m-zirconium dioxide, ruthenium on the zirconium site, charge +1, spin 3/2, about C1 symmetry, nucleus: Zr with 7 O at 2.05 to 2.33 Å, 3.37 Å from the atom with the most spin
functional: r²SCAN on HSE06 geometries
remark: hardly checked against measurements for such a metal; the isotropic part is numerically unsure by about 3 MHz; the isotropic part lacks core polarization; in a test radical the isotropic part was over 25% off the all-electron value
isotropic ⁹¹Zr hyperfine coupling a: -4.37 MHz